Simulation summary

With DFT-r2SCAN, we obtain for a Sc3AlN4(11-20) slab (R-3m, No. 166) (6.2 Å thick film) an ionization energy of 3.82 eV.

With DFT-PBEsol, we obtain for a hexagonal Y2O3(0001) slab (P-3m1, No. 164) (17.7 Å thick film) an ionization energy of 6.37 eV.

With DFT-PBE, we obtain for a CaCuAlSb2(11-20) slab (P3m1, No. 156) (8.8 Å thick film) an ionization energy of 3.77 eV.

With DFT (LDA), we obtain for a K2ClI(11-20) slab (R-3m, No. 166) (11.4 Å thick film) an ionization energy of 5.53 eV.

With HSE06@PBE, we obtain for a 2D sheet of In2TeSe (C2/m, No. 12) (layer number N = 1) an ionization energy of 5.50 eV.

With PBE+rVV10L, we obtain for a 2D sheet of Al2SeS (R3m, No. 160) (2-layer) (remark: doubtful) an ionization energy of 5.77 eV.

With DFT-HSE06, we obtain for a sheet of PtS2 (P-3m1) (1 layer) an ionization energy of 7.10 eV.

Calculations on a GaAlPSb(11-20) slab (R3m, No. 160) (8.3 Å thick film) with DFT (LDA) yield an ionization energy of 5.23 eV.

With PW91, we obtain for a sheet of H2NiO2 (P-3m1) (1 layer) an ionization energy of 2.42 eV.

With PBE+D3(BJ), we obtain for a 2D sheet of LaScTe3 (P3m1, No. 156) (2-layer) (remark: doubtful) an ionization energy of 4.17 eV.

With DFT-HSE06, we obtain for a 2D sheet of ZrSnS2Se2 (Pm, No. 6) (3-layer) (remark: doubtful) an ionization energy of 6.47 eV.

Calculations on a HInO2(1 0 0) slab (Pmn2_1, No. 31) (6.6 Å thick film) with DFT-PBEsol yield an ionization energy of 6.76 eV.